Simulation summary

- W4Ni3 (space group Cm): GGA-PBEsol energy of formation 0.2 eV per atom
- Mg₂Zn₃S₃Te₂ (space group R3m, rhombohedral): r2SCAN+SOC (remark: doubtful: it includes the strain energy of another functional's geometry) energy of formation -1.0 eV per atom
- HfZr4C5 (space group I4/mmm): r2SCAN+SOC (remark: doubtful: it includes the strain energy of another functional's geometry) energy of formation -1.1 eV per atom
- MgHgZn₂Se₄ (space group Cm, monoclinic): GGA-PBEsol energy of formation -0.7 eV per atom
- Sc₅Sb₃S (space group P6₃/mcm, hexagonal): HSE06 energy of formation -1.3 eV per atom
- cubic Rb3Bi (space group Fm-3m): SevenNet-0 (machine-learned potential) energy of formation -0.3 eV per atom
- In₂GaTeSe₂ (space group Cm, monoclinic): SG4 (remark: doubtful: it includes the strain energy of another functional's geometry) energy of formation -0.4 eV per atom
- Th3P4-type Zr₃N₄: GGA-PBEsol energy of formation -1.7 eV per atom
- PdGaO₂ (space group P6₃/mmc, hexagonal): SCAN+rVV10 (remark: doubtful: it includes the strain energy of another functional's geometry) energy of formation -1.5 eV per atom
- CsRbAuCl (space group R3m, rhombohedral): r²SCAN energy of formation -1.3 eV per atom
- MnGeSe₄ (space group P2/m, monoclinic), ultrathin sheet, thickness 1 layer: r²SCAN (remark: doubtful: it includes the strain energy of another functional's geometry) energy of formation -0.4 eV per atom
- Ca2MgAu (space group P4/mmm): PET-OMAD-S (machine-learned potential) energy of formation -0.4 eV per atom
- RuOsTe₂Se₂ (space group C2, monoclinic): GGA-PBEsol energy of formation -0.2 eV per atom
- FeCoPd₄ (space group P4/mmm, tetragonal): GAM (remark: doubtful: it includes the strain energy of another functional's geometry) energy of formation 0.0 eV per atom
- InGaAl₂S₄Se₂ (space group Cm, monoclinic): rev-vdW-DF2 energy of formation -0.8 eV per atom
- Pt2GaSi (space group P21/m): r2SCAN+SOC energy of formation -0.7 eV per atom
- BiS₂ (space group C2/m, monoclinic): r2SCAN+D3(BJ) energy of formation -0.4 eV per atom
- antiferroelectric NaCN: r²SCAN energy of formation -0.3 eV per atom [lab value: NaCN (Fm-3m): formation enthalpy = -87.5 kJ/mol (298 K)]
- Sc₂Co₂Si (space group Immm, orthorhombic): HSE06 (remark: doubtful: it includes the strain energy of another functional's geometry) energy of formation -0.4 eV per atom
- KAsF₆ (space group C2/m, monoclinic): PET-MAD-S 1.6 (machine-learned potential) energy of formation -2.6 eV per atom
- La₈Bi₂AsP₃Te₂ (space group C2/m, monoclinic): r2SCAN+SOC (remark: doubtful: it includes the strain energy of another functional's geometry) energy of formation -1.7 eV per atom
- MgS₂ (space group Pa-3, cubic): TPSS (remark: doubtful: it includes the strain energy of another functional's geometry) energy of formation -1.0 eV per atom
- TaCoGe (space group P-43m, cubic): r²SCAN energy of formation -0.1 eV per atom
- SrSiO3 (space group P-1): PBEsol+D3(BJ) (remark: doubtful: it includes the strain energy of another functional's geometry) energy of formation -3.2 eV per atom [lab value: SrSiO3 (C2/c): formation enthalpy = -1633.9 kJ/mol (298 K)]
- MgYAl (space group P-62m, hexagonal): OFR2 (remark: doubtful: it includes the strain energy of another functional's geometry) energy of formation -0.4 eV per atom
- Mg2Cd5HgS8 (space group Fmm2): GGA-PBEsol energy of formation -0.8 eV per atom
- MoNi₂ (space group Cmcm, orthorhombic): MS1 (remark: doubtful: it includes the strain energy of another functional's geometry) energy of formation 0.0 eV per atom
- PbSn₅Se₂S₄ (space group C2, monoclinic): PET-MAD-S 1.6 (machine-learned potential) energy of formation -0.5 eV per atom
- SrCuO₄ (space group P-1, triclinic): r2SCAN+D3(BJ) energy of formation -1.3 eV per atom
- Sr2Au3Ag (space group Cm): r2SCAN-L (remark: doubtful: it includes the strain energy of another functional's geometry) energy of formation -0.7 eV per atom
- NbMoTi2O8 (space group C222): LDA (remark: doubtful: it includes the strain energy of another functional's geometry) energy of formation -2.9 eV per atom
- RuCo₃Cu (space group R3m, rhombohedral): r²SCAN (remark: doubtful: it includes the strain energy of another functional's geometry) energy of formation 0.2 eV per atom